| crystal | system | theory | remark | core-level Ge 3d5/2 binding energy (from the vacuum level of the adsorbate-free surface, calibrated to one measured line) [eV] | core-level Ge 3d5/2 binding-energy shift (relative to the substrate's own line) [eV] |
|---|---|---|---|---|---|
| unpassivated germanium (100) in the p(2×2) tilted-dimer structure | surface Ge atom (bonded to 3 Ge, and to N of the adsorbate; 0.5 Å below the adsorbate-free surface's top heavy atom; one of 2 alike) beside the adsorbed product of the step Hf(NMe2)3* → Hf(NMe2)2* + NMe2* (earlier: Hf(NMe2)4 dissociates at its bond to NMe2), coverage = 0.78/nm2 | PBEsol ΔSCF on r²SCAN+rVV10 geometries | its lab check passed, but had no case like this; a 3p hole stands in for the 3d one; the product may have lower forms | 34.00 | 0.18 |